Simulation summary

| Formula | Space group | System | observed | Method | Remark | Result |
|---|---|---|---|---|---|---|
| polar Pca2₁ Hf$_{0.5}$Zr$_{0.5}$O$_2$ containing Mg on 6.25% of cation sites together with compensating O-site vacancies on 3.12% of O sites | - | (001) epitaxial film, 0% biaxial strain, alloy modeled by one Hf$_{15}$Zr$_{15}$Mg$_2$O$_{62}$ SQS | - | DFT (LDA) | not checked against measurements | ⟨ε^S⟩, static relative permittivity 23.8; static dielectric constant perpendicular to the film plane at constant strain 26.9; tr(ε$_∞$)/3 5.17; static dielectric constant for E ∥ a (long axis), clamped cell 20.2; static dielectric constant along b at fixed strain 24.4; ε$_c$ at fixed strain (static, polar axis) 26.9 |
| clean copper (111) surface | - | (2,4-dimethylpentadienyl)(ethylcyclopentadienyl)ruthenium adsorbed, supercell area of 0.88 nm² | - | r2SCAN+rVV10 | crowded by its periodic images | molecular adsorption energy (negative if bound) -1.16 eV |
| aqueous [Ru(C3H4N2)(H2O)5]³⁺ | - | octahedral, doublet, ligand bound by 1 ring N, protonated at ring N; ligand, in any protonation state: imidazole | - | B3LYP-D4/C-PCM with 12 explicit outer waters | - | average Ru–N(ring) bond length 2.014 angstrom; mean Ru–O(aqua) distance 2.073 angstrom; no. of H-bonds donated to outer H₂O 10; hydrogen-bond number N$_{HB}$ (donor: outer waters, acceptor: solute) 1 |
| bare TiC(100) surface | - | reaction BuSH → SBu* + H* (by S-H scission; BuSH = butanethiol), 1.21 nm² slab cell, gas phase at 10 Pa | - | transition-state theory on optB88-vdW//r2SCAN+rVV10 | r2SCAN+rVV10 missed its lab check on sticking probabilities; the product can fall back, so it assumes a further step that takes 1 s | log10(r$_{net}$ / s⁻¹) per site at 150 °C, competing reactions neglected 3.7; log10(r$_{net}$ / s⁻¹) per site at 250 °C, competing reactions neglected 0.4; log10(r$_{net}$ / s⁻¹) per site at 350 °C, competing reactions neglected -1.9; log10(r$_{net}$ / s⁻¹) per site at 450 °C, competing reactions neglected -3.5 |
| gas-phase reaction AuCl(PMe3) → AuCl + PMe3 | - | - | - | r2SCAN-D4//PBE0-D3(BJ) | this method missed its lab check | BDE_298 315.7 kJ/mol |
| the gas-phase reaction TaF4Cl → TaF3Cl + F | - | - | - | ωB97M-V//PBE0-D3(BJ) | - | BDE_298 562.1 kJ/mol; Gibbs free energy of reaction at 298 K and 1 bar 517 kJ/mol; Gibbs free energy of reaction at 500 K and 1 bar 485 kJ/mol; Gibbs free energy of reaction at 700 K and 1 bar 454 kJ/mol |
| Si$_{0.75}$Ge$_{0.25}$(110)/SiO$_2$ heterostructure with the Si$_{0.75}$Ge$_{0.25}$ epitaxially strained to Si | - | Si dangling bond (backed by three O) (charge +1; 4.0 Å into the amorphous SiO2 from the interface; nearest its centre are Si at 0.0 Å, O at 1.6 Å and O at 1.6 Å) in a stack | - | PBEsol on HSE06 geometries | atoms' shifts narrowly missed their lab check; one small model of the interface; atoms move off their sites | defect-induced O 1s XPS binding energy shift in the initial-state approximation for the one atom of the lower-valued of 2 types located 3.3 Å from the center of the defect 0.69 eV; defect-induced O 1s XPS binding energy shift in the initial-state approximation for the one atom of the higher-valued of 2 types located 3.3 Å from the center of the defect 0.98 eV; defect-induced initial-state O 1s core-level shift for one atom 3.6 Å from the defect center 0.78 eV; defect-induced initial-state O 1s core-level shift for one atom 3.7 Å from the defect center 0.33 eV; defect-induced initial-state O 1s core-level shift for one atom 3.8 Å from the defect center 0.52 eV |
| amorphous SiO$_2$ surface with an OH density of 4.1 nm⁻² | - | reaction O-H* + Ru(EtCp)(dmpd) → O-Ru(EtCp)* + Hdmpd (Ru(EtCp)(dmpd) = (2,4-dimethylpentadienyl)(ethylcyclopentadienyl)ruthenium) at a full inhibitor layer of (dimethylamino)trimethylsilane (bound by SiMe3(NMe2) + H* → SiC3H9* + C2H7N; 2.8 per nm²), supercell area of 1.45 nm² | - | ωB97M-V//r2SCAN+rVV10 | not checked against measurements; from a constrained structure, not a true saddle; one patch of a glass that a learned potential made; the slab has a lower form | saddle-point energy relative to the isolated reactants 2.03 eV; ΔE‡ (from the adsorbed state) 2.78 eV; transition-state destabilization by the inhibitor (positive if raised), inhibited minus uninhibited surface at their respective best sites 2.49 eV |
| V_O in a-InGaZnO$_4$ (cooling rate 3 K/ps) | - | E$_F$ at CBM, ½O$_2$ as reference state, 168-atom structure no. 5 | - | HISS | a learned potential made the glass; not checked against measurements | formation energy of the most stable site plus percolation barrier for migration, charge +2 4.69 eV |
| a-TiO$_2$(101) (a = anatase), initially bare, with 0.9 O per nm² each replaced by 2 F | - | cell area 1.16 nm² | - | r2SCAN+rVV10 | - | change in vacuum level on surface modification, aligned to the potential in the slab interior 0.38 eV |
| (1 0 0) Pb surface | #225 | unreconstructed surface | Pb (Fm-3m): mean surface energy = 0.62 J/m² (high temperature, near melting point) | DFT (PBEsol) | not checked against measurements | specific surface energy 0.44 J m-2 |
| isolated Zn⁰–Xe⁰ atom pair | - | minimum-energy electronic state among those found | - | scalar-relativistic r2SCAN | - | energy gap between the two lowest electronic configurations found at 0.9 Å 0.81 eV |
| HfO2 | Pca21 | Br on O's site, on the 4a site with 3 Hf + 1 O neighbours at a mean 2.21 Å, with the pure elements as reservoirs | - | r2SCAN with HSE06 band edges | not converged with the cell's size; not checked against measurements | E$_{form}$ (E$_F$ at midgap) 6.30 eV; q minimizing the formation energy E$_f$(q) at E$_F$ = E$_g$/2 above the VBM 1 e |
| Ru(CO)⁺ + N$_2$ + 2e⁻ channel in electron ionization of gas-phase Ru(CO)(N$_2$) | - | - | - | CCSD(T)//ωB97X-D3(BJ) | not checked against measurements | thermochemical threshold at 0 K 8.33 eV |
| Y,Si-codoped m-ZrO$_2$ (P21/c), 12.5% Y and 6.25% Si per cation site, compensating V_O on 3.12% of O sites | - | zero external stress, random alloy modelled by one Zr$_{26}$Y$_4$Si$_2$O$_{62}$ SQS | - | DFT (LDA) | not checked against measurements; the monoclinic phase is strongly distorted | short lattice constant of the pseudocubic cell 5.134 angstrom; intermediate pseudocubic lattice parameter 5.142 angstrom; largest of the three pseudocubic cell lengths 5.311 angstrom |
| complex of one oxygen vacancy and 2 hydrogen atoms near the a-SiO$_2$/a-InGaZnO$_4$ interface | - | distance from interface 1 into the amorphous InGaZnO$_4$: 2.2 Å | - | DFT (r2SCAN) | one site in one model; a lower structure may be missing; the passivant doesn't stay bonded at the defect; not checked against measurements | −ΔE for the capture of 2 free H atoms, with q = +2 before and after capture 5.76 eV |